Calculated properties

Formula; Symmetry; Case; Functional; Remark; Radial distance R of the 3 nearest Si atoms from Sb [angstrom]; Radial force constant kr between Sb and each of its 3 nearest Si neighbours [eV/Å²]; d(Sb–Si) for the 4th nearest Si atom [angstrom]; Sb–Si stretching force constant for the 4th nearest Si atom [eV/Å²]
4H-silicon carbide; P6₃mc; Sb at the C position, 4H polytype, hexagonal (h) C site, charge +1; DFT-PBEsol; from a small supercell, whose images affect the defect strongly; 2.30; 18.2; 2.32; 16.4